First-principles data

According to DFT (r2SCAN), ordered Mg0.25Cd0.75S [I-42m] (temperature: 300) has a largest principal value of the r2SCAN BTE lattice thermal conductivity tensor at room temperature of 8.45 W/(m·K), a r2SCAN-BTE orientationally averaged lattice thermal conductivity at room temperature in the isotopically pure limit of 8.55 W/(m·K), a r2SCAN BTE 4ph share of heat-carrying phonon scattering at room temperature of 20.8 %, a Λ50 at room temperature (phonon BTE, r2SCAN) of 195.8 nm, a lattice thermal conductivity along the a axis at room temperature from the Boltzmann transport equation with r2SCAN of 8.45 W/(m·K) and a phonon thermal conductivity along b at room temperature from r²SCAN Boltzmann transport calculations of 8.45 W/(m·K).

At the r2SCAN+rVV10 level, BrLaO [P4/nmm] (temperature: 300) shows a largest principal value of the r2SCAN BTE lattice thermal conductivity tensor at room temperature of 7.45 W/(m·K), a r2SCAN-BTE orientationally averaged lattice thermal conductivity at room temperature in the isotopically pure limit of 5.75 W/(m·K), a r2SCAN BTE 4ph share of heat-carrying phonon scattering at room temperature of 9.2 %, a Λ50 at room temperature (phonon BTE, r2SCAN) of 19.5 nm, a lattice thermal conductivity along the a axis at room temperature from the Boltzmann transport equation with r2SCAN of 7.45 W/(m·K) and a phonon thermal conductivity along b at room temperature from r²SCAN Boltzmann transport calculations of 7.45 W/(m·K).

At the r2SCAN+rVV10 level, Ga2GeSe [I-42d] shows a largest principal value of the r2SCAN BTE lattice thermal conductivity tensor at room temperature of 10.77 W/(m·K).

According to DFT (r2SCAN), As3Ga5Se3 [Pmm2] (temperature: 300) has a largest principal value of the r2SCAN BTE lattice thermal conductivity tensor at room temperature of 15.06 W/(m·K), a r2SCAN-BTE orientationally averaged lattice thermal conductivity at room temperature in the isotopically pure limit of 10.44 W/(m·K), a r2SCAN BTE 4ph share of heat-carrying phonon scattering at room temperature of 13.9 %, a Λ50 at room temperature (phonon BTE, r2SCAN) of 102.8 nm, a lattice thermal conductivity along the a axis at room temperature from the Boltzmann transport equation with r2SCAN of 15.06 W/(m·K) and a phonon thermal conductivity along b at room temperature from r²SCAN Boltzmann transport calculations of 6.38 W/(m·K).

According to DFT (r2SCAN), ordered Ga0.25Al0.75As [P-43m] has a largest principal value of the r2SCAN BTE lattice thermal conductivity tensor at room temperature of 48.48 W/(m·K).

According to DFT (r2SCAN), ordered Mg0.5Hg0.5Te [R3m] has a largest principal value of the r2SCAN BTE lattice thermal conductivity tensor at room temperature of 2.04 W/(m·K) and a lattice thermal conductivity enhancement on isotopic purification at room temperature (r2SCAN) of 0.96 %.

According to DFT (r2SCAN), Ga4O8Sn [C2/m] has a largest principal value of the r2SCAN BTE lattice thermal conductivity tensor at room temperature of 20.32 W/(m·K).

According to DFT (r2SCAN), AgAlO2 [P63/mmc] has a largest principal value of the r2SCAN BTE lattice thermal conductivity tensor at room temperature of 44.91 W/(m·K) and a fraction of bulk lattice thermal conductivity retained at a grain size of 50 nm at room temperature (r2SCAN) of 50.2 %.

According to DFT (r2SCAN), iridarsenite (As2Ir) has a largest principal value of the r2SCAN BTE lattice thermal conductivity tensor at room temperature of 31.22 W/(m·K).

At the DFT (r2SCAN) level, CsHgSe3Y [Cmcm] shows a largest principal value of the r2SCAN BTE lattice thermal conductivity tensor at room temperature of 1.29 W/(m·K).

At the DFT (r2SCAN) level, Mg3O6Te [R-3] shows a largest principal value of the r2SCAN BTE lattice thermal conductivity tensor at room temperature of 8.42 W/(m·K).

According to DFT (r2SCAN), Ga2O7Si2 [P-1] (temperature: 300) has a largest principal value of the r2SCAN BTE lattice thermal conductivity tensor at room temperature of 16.50 W/(m·K), a r2SCAN-BTE orientationally averaged lattice thermal conductivity at room temperature in the isotopically pure limit of 14.20 W/(m·K), a r2SCAN BTE 4ph share of heat-carrying phonon scattering at room temperature of 8.0 %, a Λ50 at room temperature (phonon BTE, r2SCAN) of 91.7 nm, a lattice thermal conductivity along the a axis at room temperature from the Boltzmann transport equation with r2SCAN of 15.74 W/(m·K) and a phonon thermal conductivity along b at room temperature from r²SCAN Boltzmann transport calculations of 12.22 W/(m·K).